Al5P4Sb in Cm by LDA (remark: doubtful) => electron band mass 0.32 m_0
ScGaAlN₃ in Imm2, no. 44 by SCAN+rVV10 => electron band mass 0.51 m_0
Mg₂CdZnO₄ in R-3m, no. 166 by LDA => electron band mass 0.27 m_0
Cs2HgGeSe4 in I-4 by HLE17 => electron band mass 0.60 m_0
Sc2S2Se in Immm by TASK => electron band mass 0.58 m_0
Na₃BiS₄ in I-43m, no. 217 by r2SCAN => electron band mass 0.65 m_0
SrCd₅Se₆ in C2/m, no. 12 by r2SCAN (remark: doubtful: two programs disagree under PBEsol) => electron band mass 0.31 m_0
KLiTe in Pnma, no. 62 by r2SCAN => electron band mass 0.26 m_0
potassium sodium niobate in R3m, no. 160 by r2SCAN => electron band mass 0.78 m_0
CsKPdGe₂ in P-6m2, no. 187 by r2SCAN => electron band mass 0.32 m_0
hexagonal Na3P in P63/mmc by vdW-DF-cx => electron band mass 0.08 m_0
LaTaN₂O in Pmc2₁, no. 26 by vdW-DF3-opt2 => electron band mass 0.45 m_0
Ba₂TlNbO₆ in I4/m, no. 87 by r2SCAN => electron band mass 0.33 m_0
InGaAl₆N₈ in P3m1, no. 156 by r2SCAN => electron band mass 0.43 m_0
K2ZnGeCl6 in R3 by r2SCAN => electron band mass 0.85 m_0
AsPTe3 in Cm by HSE06+D3(BJ) => electron band mass 0.24 m_0
HfNF in R-3m, no. 166 by PBEsol => electron band mass 1.00 m_0
PbSiS₄ in I-4, no. 82 by AM05 => electron band mass 0.69 m_0
VRuBi in F-43m, no. 216 by r²SCAN+SOC => electron band mass 0.57 m_0
CsRb₄I₄Cl in Immm, no. 71 by r2SCAN => electron band mass 0.37 m_0
Hf₂Ti₂N₄SO in Amm2, no. 38 by r2SCAN (remark: doubtful) => electron band mass 0.36 m_0
BaWS₄ in I4₁/amd, no. 141 by r2SCAN => electron band mass 0.65 m_0
ZnHg₄Se₂Te₃ in I-4m2, no. 119 by HISS => electron band mass 0.04 m_0
BaSrTe₂O₆ in R-3, no. 148 by r²SCAN+D4 => electron band mass 2.47 m_0